First-principles data

At the AM05 level, NaAgAl₂Se₄ (space group I4̄, #82) (remark: doubtful: it includes the strain energy of another functional's geometry) shows an excess enthalpy over a mechanical mixture of I4̄2d AgAlSe₂ and I4̄2d NaAlSe₂ of 16.32 meV/atom.